First-principles data

1. MoCo2Al (Fm-3m), +1.5% uniaxial strain along [001]: LDA DOS near EF (about ±0.2 eV) 1.161 states/eV per atom, mean magnitude of the group velocity on the Fermi surface 2.042 10⁵ m/s, electron spin polarization in an energy window around EF -35.10 %, largest local magnetic moment (spin contribution) 0.733 Bohr magnetons, strain-induced change in total energy -0.454 meV per atom, uniaxial stress (+ tensile, − compressive) -0.754 GPa
2. Pb2ZrSnO6 (Cm): PBEsol me* 0.34 m0